Simulation summary

r²SCAN run on InGaZnO4 in a low-density amorphous state at 4.75 g/cm³, In atom (neighbours O at 2.04, 2.09, 2.09 and 2.52 Å; H at 1.75 Å; nearest metal Zn at 3.05 Å; 1.75 Å from the defect) at an O vacancy holding two H (charge 0; as two H on metals; the missing O was bonded to 1 In, 1 Ga and 1 Zn; nearest metals Ga at 2.0 Å, Zn at 2.2 Å, In at 2.2 Å, Ga at 3.0 Å and Zn at 3.7 Å) (remark: not checked against measurements; a learned potential made the glass; with the core hole its sign may differ) finished: initial-state In 1s binding-energy shift (relative to its element's mean in the defect-free film) = 0.25 eV, initial-state In 1s binding-energy shift (relative to the same atom without the defect) = 0.15 eV
transition-state theory on HSE06-D3(BJ)//r2SCAN+rVV10 run on amorphous SiO2 with 4.1 OH/nm², dichlorobis(cyclopentadienyl)hafnium adsorbed on a full inhibitor layer of (dimethylamino)trimethylsilane (bound by SiMe3(NMe2) + H* → SiC3H9* + C2H7N; 2.8 per nm²), 1.45 nm² of surface per supercell (remark: not checked against measurements; one patch of a glass that a learned potential made; the slab has a lower form; with estimated vibrations) finished: Arrhenius activation energy of molecular desorption (250 °C) = 0.62 eV, log10 of the rate constant of molecular desorption in s⁻¹ (150 °C) = 10.3, log10 of the rate constant of molecular desorption in s⁻¹ (250 °C) = 11.7, log10 of the rate constant of molecular desorption in s⁻¹ (350 °C) = 12.7